DFT results

We ran PBE on a (11-20) slab of AlBN2 (around 7 Å in thickness) and found that its electron affinity is 2.52 eV.

We ran PW91 on ordered PbS0.5Se0.5 (110) (P4/mmm) (thickness t = 6.0 Å) and found that its electron affinity is 3.06 eV.